PbSnP₂ [P3m1] by PBE+D3(BJ) -> hole mass (harmonic mean over directions) 0.401 m_e
ordered BaZr₀.₅Ti₀.₅O₃ [P4/mmm] by PBE -> hole mass (harmonic mean over directions) 1.210 m_e
KBiSn2O6 [Amm2] by PBE -> hole mass (harmonic mean over directions) 1.614 m_e
ordered Ba₀.₅Ca₀.₅ZrO₃ [Amm2] by PBE (remark: doubtful) -> hole mass (harmonic mean over directions) 1.808 m_e